{"compound": "Cd2Mg5S7", "space_group": "No. 160", "method": "PBEsol", "E_form [eV per atom]": -1.2}
{"compound": "VWS4", "space_group": "No. 38", "method": "LDA", "remark": "doubtful: it includes the strain energy of another functional's geometry", "E_form [eV per atom]": -1.0}